{"formula": "HfMnPtRh", "sg": "F-43m, #216", "xc": "DFT-r2SCAN", "near-Fermi-level density of states (DOS, window half-width ≈ 0.2 eV) [states/eV per atom]": 0.641, "Fermi velocity averaged over the Fermi surface [10⁵ m/s]": 5.241, "spin polarisation near the Fermi level [%]": -15.66, "largest single-site spin moment (m_max) [μ_B]": 4.152}
{"formula": "Ni6SiV", "sg": "P4/mmm, #123", "case": "uniaxially strained by -1.6% along [100]", "xc": "DFT-PBEsol", "near-Fermi-level density of states (DOS, window half-width ≈ 0.2 eV) [states/eV per atom]": 0.765, "strain energy per atom [meV atom⁻¹]": 1.763, "axial stress under uniaxial loading (tensile positive) [GPa]": -3.215}
{"formula": "MgPd2Y3", "sg": "P4/mmm, #123", "case": "in the unit cell of Y3Pd2Al", "xc": "SG4", "near-Fermi-level density of states (DOS, window half-width ≈ 0.2 eV) [states/eV per atom]": 0.722}
{"formula": "In5PdY3", "sg": "P-62m, #189", "xc": "DFT-r2SCAN", "near-Fermi-level density of states (DOS, window half-width ≈ 0.2 eV) [states/eV per atom]": 0.289, "G_VRH [GPa]": 48.25, "Hill-averaged Young's modulus [GPa]": 119.6, "elastic stiffness constant C11 [GPa]": 131.7, "elastic stiffness constant C12 [GPa]": 45.76, "elastic stiffness constant C13 [GPa]": 52.31}